Calculated properties

Formula, Symmetry, Case, Theory, Remark, Highest zone-center phonon [cm⁻¹]
rhombohedral Ca4As2HBr, R-3m, cell parameters taken from Sr4As2HBr, DFT-r2SCAN, without LO-TO splitting, 545
tetragonal Fe4Al3, I4/mmm, "+4.5% [001] uniaxial strain, lateral dimensions fixed", DFT-r2SCAN, without LO-TO splitting, 321
GeSi5C5Sn, P3m1, -, DFT-PBEsol, without LO-TO splitting, 867
BaLaZnNbO6, P1, -, DFT-r2SCAN, without LO-TO splitting, 752